Within GGA-PBEsol, Mg3La3Zn2Al (space group P-62m, No. 189) (remark: without LO-TO splitting) is found to have a top zone-centre optical mode of 274 cm⁻¹.
In3GaN3Sb (space group Pmm2, No. 25) was studied in MACE-MPA-0 (machine-learned potential) (remark: without LO-TO splitting), where its top zone-centre optical mode equals 518 cm⁻¹.
Fr2CuAgO4 (space group Amm2, No. 38) (+3% strain along the [100] axis, no transverse cell relaxation) was studied in GGA-PBEsol (remark: without LO-TO splitting), where its top zone-centre optical mode equals 602 cm⁻¹.
Within GGA-PBEsol, Nb4InC2Te (space group P-6m2, No. 187) (remark: without LO-TO splitting) is found to have a top zone-centre optical mode of 629 cm⁻¹.